r²SCAN gives MoNi (P21/m) a L* value of 83, an a* coordinate in CIELAB color space of 0.00, a CIELAB b* of 1 and a C*ab of 1.
r²SCAN gives Fe5Co3 (Pmmm) a L* value of 77, an a* coordinate in CIELAB color space of 1, a CIELAB b* of 1 and a C*ab of 1.
r²SCAN gives Pd8Ga2Si (C2/m) a L* value of 80, an a* coordinate in CIELAB color space of -1, a CIELAB b* of 6 and a C*ab of 6.
r²SCAN gives Mg6PdGa (I4/mmm) a L* value of 93, an a* coordinate in CIELAB color space of 0.00, a CIELAB b* of 0.00 and a C*ab of 0.00.